Calculated properties

1. tetragonal Al3Hf intermetallic (space group I4/mmm), native hafnium interstitial (Hf_i), D0₂₂ phase: r2SCAN meta-GGA (remark: not checked against measurements; its lowest form is Hf on Al's site plus Al interstitial; a lower path may exist) in-plane migration volume ΔV_m (basal plane) 4.3 Å^3, harmonic TST attempt frequency (Vineyard) for basal-plane hops 1.6 THz, absolute value of the imaginary vibrational frequency at the transition state for diffusion within the basal plane 1.5 THz
2. tetragonal WSi2 (tungsten silicide) (space group I4/mmm), vacancy on the tungsten sublattice (V_W): r2SCAN meta-GGA (remark: not checked against measurements; uses lower magnetic states in which it wasn't relaxed) saddle-point volume minus initial-state volume for a jump along c 9.7 Å^3, ν* (Vineyard), ∥ c 820 THz, unstable-mode frequency (magnitude) at the saddle point for diffusion along [001] 2.4 THz
3. Al2Y (space group Fd-3m), interstitial Y: r2SCAN meta-GGA (remark: not checked against measurements; its lowest form is Y on Al's site plus Al interstitial; a lower path may exist) migration volume ΔV_m -7.2 Å^3, attempt frequency from Vineyard theory 9.1 THz, modulus of the transition state's imaginary vibrational frequency 2.0 THz